First-principles data

orthorhombic KTiF5 (Cmcm) by DFT-PBE → density 2.50 g/cm³, cohesive energy 5.02 eV/atom
monoclinic CsPb (C2/c) by DFT-PBE → formation energy -0.25 eV per atom
BaRuF6 (R-3) by r2SCAN+rVV10 → volume 13.8 Å³ per atom
cubic NaTl3 (Fm-3m) by DFT-r2SCAN → net magnetic moment 0.00 μB per atom
hexagonal Rb2Nb3Re3Te6 (P-6) by DFT-r2SCAN → density 7.24 g/cm³, cohesive energy 4.68 eV/atom
tetragonal HfNb3Re4C2 (P4mm) by DFT-r2SCAN → net magnetic moment 0.00 μB per atom
CsBF4 (Pnma) by DFT-PBEsol → net magnetic moment 0.00 μB per atom
monoclinic CuMn2Sb2O6(OH)4 (P21/c) by PBE0 → formation energy -1.35 eV per atom
tetragonal Bi2ScO4Br (P4/mmm) by DFT-r2SCAN → formation energy -2.07 eV per atom
tetragonal BaNiF5 (P42/mmc) by r2SCAN+U → net magnetic moment 0.00 μB per atom
rhombohedral BaLu3ZrN5 (R3m) by DFT-r2SCAN → shear modulus 98 GPa, Young's modulus 243 GPa
trigonal SrCoGe2O6 (P-31m) by r2SCAN+U → volume 12.7 Å³ per atom